{"formula": "In4CdP4Se", "sg": "R3m", "xc": "mBEEF", "remark": "doubtful: it includes the strain energy of another functional's geometry", "formation energy [eV/atom]": -0.37}
{"formula": "ZnCoHf4", "sg": "P4/mmm", "xc": "DFT (PBEsol)", "elastic constant C13 [GPa]": 103.6, "elastic constant C33 [GPa]": 157.3, "elastic constant C44 [GPa]": 72.71, "largest spin moment on one atom [μB]": 0.357, "Poisson's ratio (Hill average)": 0.308, "longitudinal speed of sound in a polycrystal [km/s]": 4.013}
{"formula": "Zn3CuHf4", "sg": "P4/mmm", "case": "neutral Hf-site vacancy (VHf) (14-fold site), cell size N_atoms = 32", "xc": "r2SCAN meta-GGA", "density of states within about 0.4 eV of the Fermi level [states/eV per atom]": 0.684}
{"formula": "AlCuPtMn", "case": "film with its surfaces parallel to the (110) planes, approximately 11 Å thick, with Ga on the outermost Al sites", "xc": "HISS", "density of states within about 0.2 eV of the Fermi level [states/eV per atom]": 0.302, "spin polarisation near the Fermi level [%]": -12.45, "largest spin moment on one atom [μB]": 4.495}